Simulation summary

SbBrCl2 (space group #62) by r2SCAN+D4 -> density 3.66 g cm⁻³, energy above the convex hull of competing phases 2 meV per atom
LiMn2AsS (space group P4/nmm) by r2SCAN -> density 3.91 g cm⁻³, atomization energy per atom 3.60 eV per atom
ordered Hf0.5Zr0.5Ni (space group #38) by PBEsol -> density 10.09 g cm⁻³, DOS at E_F 0.60 per eV per atom
Bi3O4Cl (space group #123) by r2SCAN+rVV10 -> density 8.77 g cm⁻³, energy above the convex hull of competing phases -16 meV per atom, atomization energy per atom 3.96 eV per atom
Gd2H4Te (space group #166) by r2SCAN -> density 7.40 g cm⁻³, energy above the convex hull of competing phases 15 meV per atom, atomization energy per atom 3.75 eV per atom
orpiment (As2S3) by r2SCAN+D4 -> density 3.41 g cm⁻³, energy above the convex hull of competing phases -26 meV per atom; vs experiment: density 3.49 g/cm³ (orpiment, from X-ray cell)
BeLiH3 (space group #20) by r2SCAN -> density 0.68 g cm⁻³, energy above the convex hull of competing phases 27 meV per atom, atomization energy per atom 2.73 eV per atom
B3 ZnO by r2SCAN+rVV10 -> density 5.78 g cm⁻³, energy above the convex hull of competing phases 9 meV per atom, atomization energy per atom 3.92 eV per atom; vs experiment: ZnO (wurtzite, P63mc): cohesive energy 3.76 eV per atom; ZnO (zincite, P63mc): density 5.61 g/cm³
Pb2TlKS3 (space group #12) by r2SCAN+rVV10 -> density 6.21 g cm⁻³, atomization energy per atom 3.43 eV per atom
Be4NaSbO7 (space group #216) by r2SCAN -> density 4.29 g cm⁻³, energy above the convex hull of competing phases -23 meV per atom, atomization energy per atom 5.52 eV per atom; vs experiment: Be4NaSbO7 (swedenborgite, P63mc): density 4.285 g/cm³
CoNi2P (space group I-4) by PBE -> density 7.96 g cm⁻³, energy above the convex hull of competing phases 22 meV per atom, atomization energy per atom 4.93 eV per atom, DOS at E_F 0.86 per eV per atom
AlLiNaSb (space group #216) by HSE06 -> density 3.37 g cm⁻³, energy above the convex hull of competing phases 359 meV per atom
Os2LuGe2 (space group #139) by r2SCAN -> density 13.39 g cm⁻³, atomization energy per atom 6.03 eV per atom, DOS at E_F 0.56 per eV per atom
NiSc2C2 (space group #127) by r2SCAN -> density 5.08 g cm⁻³, energy above the convex hull of competing phases 142 meV per atom, atomization energy per atom 6.00 eV per atom, DOS at E_F 0.45 per eV per atom
YAuSn (space group P63mc) by PBE -> density 9.37 g cm⁻³, energy above the convex hull of competing phases 35 meV per atom, atomization energy per atom 4.31 eV per atom, DOS at E_F 0.15 per eV per atom
MnCrO4H2 (space group #9) by r2SCAN+U -> density 4.44 g cm⁻³, energy above the convex hull of competing phases 18 meV per atom
ordered Na0.5Li0.5GdO2 (space group #4) by r2SCAN -> density 6.08 g cm⁻³, energy above the convex hull of competing phases 25 meV per atom, atomization energy per atom 5.74 eV per atom
Al2MgH8 (space group #3) by r2SCAN+rVV10 -> density 1.42 g cm⁻³, energy above the convex hull of competing phases 19 meV per atom, atomization energy per atom 2.66 eV per atom; vs experiment: Al2MgH8 (P-3m1): density 1.1 g/cm³
Pt3La3As2P (space group #164) by r2SCAN -> density 9.87 g cm⁻³, energy above the convex hull of competing phases 10 meV per atom, atomization energy per atom 5.71 eV per atom, DOS at E_F 0.24 per eV per atom
Zn3PtPdNa (space group #187) by r2SCAN -> density 8.42 g cm⁻³, energy above the convex hull of competing phases 18 meV per atom, atomization energy per atom 3.00 eV per atom, DOS at E_F 0.21 per eV per atom
Sn2PdBaSb (space group #107) by r2SCAN -> density 7.26 g cm⁻³, energy above the convex hull of competing phases 1 meV per atom, atomization energy per atom 3.75 eV per atom, DOS at E_F 0.20 per eV per atom
Mn3Ba2Li3As5 (space group #119) by r2SCAN -> density 4.84 g cm⁻³, atomization energy per atom 3.41 eV per atom, DOS at E_F 0.225 per eV per atom
GaNiTi (space group #189) by r2SCAN -> density 7.16 g cm⁻³, energy above the convex hull of competing phases -35 meV per atom, atomization energy per atom 4.64 eV per atom, DOS at E_F 0.44 per eV per atom
InLuSrBr6 (space group #163) by PBE -> density 4.01 g cm⁻³, energy above the convex hull of competing phases 2 meV per atom, atomization energy per atom 3.51 eV per atom